When FeSnPb [Ima2] (spins alternating (110) planes) is calculated with rMS-RPBEl (remark: doubtful: it includes the strain energy of another functional's geometry), the energy relative to the ferromagnetic start is 140.0 meV per Fe atom.

When L12 FePd$_{3}$ [#221] (AFM stacking of FM (001) layers) is calculated with LDA (remark: doubtful: it includes the strain energy of another functional's geometry), the energy relative to the ferromagnetic start is 37.62 meV per Fe atom.

We ran PBEsol+SOC on Fe3N2 [I4/mmm] (spins alternating (100) planes) (remark: doubtful: it includes the strain energy of another functional's geometry) and found that its energy relative to the ferromagnetic start is 24.62 meV per Fe atom.

We ran PBEsol on Fe$_{5}$Pt$_{6}$Pd [#65] (NM calculation) (remark: doubtful) and found that its energy relative to the ferromagnetic start is 571.3 meV per Fe atom.

We ran OFR2 on BaFeSbO$_{6}$ [#149] (AFM stacking of FM (10$\bar{1}$0) layers) (remark: doubtful: it includes the strain energy of another functional's geometry) and found that its energy relative to the ferromagnetic start is -11.34 meV per Fe atom.

When Ta$_{3}$Nb$_{4}$Fe [#123] (NM calculation) is calculated with WC (remark: doubtful: it includes the strain energy of another functional's geometry), the energy relative to the ferromagnetic start is 44.01 meV per Fe atom.

We ran BEEF-vdW on Fe$_{2}$AlGe [#42] (AFM stacking of FM (010) layers) (remark: doubtful: it includes the strain energy of another functional's geometry) and found that its energy relative to the ferromagnetic start is 0.34 meV per Fe atom.

We ran r2SCAN on FePdB$_{2}$ [#74] (AFM stacking of FM (010) layers) (remark: doubtful: it includes the strain energy of another functional's geometry) and found that its energy relative to the ferromagnetic start is -74.65 meV per Fe atom.

We ran AM05 on ScFeGe [#139] (AFM stacking of FM (001) layers) (remark: doubtful: it includes the strain energy of another functional's geometry) and found that its energy relative to the ferromagnetic start is 7.98 meV per Fe atom.

We ran rMS-RPBEl on Fe$_{8}$Al$_{2}$Si [#12] (NM calculation) (remark: doubtful: it includes the strain energy of another functional's geometry) and found that its energy relative to the ferromagnetic start is 320.6 meV per Fe atom.

When Fe$_{8}$Au [#71] (AFM stacking of FM (001) layers) is calculated with HSE03 (remark: doubtful: it includes the strain energy of another functional's geometry), the energy relative to the ferromagnetic start is 679.8 meV per Fe atom.

We ran AM05 on Rb2FeO4 [Cmcm] (no spin) and found that its energy relative to the ferromagnetic start is 487.2 meV per Fe atom.